Computed values

The F–Zn complex (Fᵢ–Zn_Ga) in wurtzite GaN (P6₃mc) (in its lowest form at each charge) was studied in DD-r2SCAN (remark: not checked against measurements), where its lowest principal value of the elastic dipole (positive if it expands the crystal) (charge -1, Fermi level at the valence band top) equals 11.3 eV, its middle principal value of the elastic dipole (positive if it expands the crystal) (charge -1, Fermi level at the valence band top) equals 12.7 eV and its highest principal value of the elastic dipole (positive if it expands the crystal) (charge -1, Fermi level at the valence band top) equals 21.0 eV.

Within HSE, Be on Al's site next to O on N's site in wurtzite AlN (P63mc) (in its lowest form at each charge) (remark: not checked against measurements) is found to have a lowest principal value of the elastic dipole (positive if it expands the crystal) (charge 0) of -7.6 eV, a middle principal value of the elastic dipole (positive if it expands the crystal) (charge 0) of -7.4 eV and a highest principal value of the elastic dipole (positive if it expands the crystal) (charge 0) of -0.8 eV.